First-principles data

Boltzmann equation in r2SCAN, with O's mass set to 21.9 gives magnesium vanadium oxide (Mg2VO3) (P-3m1, No. 164) (temperature: 300, mass of: O, mass: 21.9) (remark: without scattering by spins) an orientation-averaged phonon thermal conductivity at 300 K from the Boltzmann transport equation using r²SCAN and a modified mass for one element of 36.68 W/m·K, a lattice thermal conductivity along the most conductive direction at 300 K (BTE, r2SCAN, atomic mass of one element changed) of 40.87 W/m·K, a r2SCAN BTE phonon thermal conductivity κph in the direction of poorest heat conduction at 300 K, with one element assigned a different mass of 28.28 W/m·K, a lattice thermal conductivity anisotropy κ_max/κ_min at 300 K with one element's mass changed (BTE, r2SCAN) of 1.45, an isotopically pure average lattice thermal conductivity at 300 K (r2SCAN, BTE, one element's mass changed) of 40.42 W/m·K and a BTE-calculated LTC along the a axis at 300 K using r2SCAN with one element assigned a different mass of 40.87 W/m·K.